First-principles data

LaRh4In6 in I-42m, (001) surface, 14.9 Å film / r2SCAN / surface energy: 1.18 J m⁻²
ordered Ga1.5Al0.5NAs in Pm, neutral lithium in an interstitial position (Li_i), 32-atom supercell, referenced to the pure elements / HSE06 (remark: doubtful: it includes the strain energy of another functional's geometry) / defect formation enthalpy ΔH_f: -0.73 eV
W9NbTa2 in Immm / r²SCAN+SOC / calculated energy band gap: 0.00 eV
ordered Ba0.5Sr0.5PdP (11-20) surface in P-3m1, t_film = 6.2 Å / r²SCAN+SOC / vacuum work function: 3.02 eV
NiCuRuW in Pmmm / LDA / calculated energy band gap: 0.00 eV
Ir2Rh, (001) film, about 11 Å thick, with Co for the outermost Rh / HSE06 (remark: doubtful) / vacuum work function: 5.05 eV
Y5Si3 in P63/mcm, Zr substituting for Y (8-fold site), 1 in 20 / r²SCAN+SOC / density of electronic states g(E) within roughly 0.4 eV on either side of the Fermi level: 0.603 states/eV per atom
CrTa5 (100) surface in C2/m, t_film = 9.7 Å / MACE-MPA-0 (machine-learned potential) / surface energy: 2.46 J m⁻²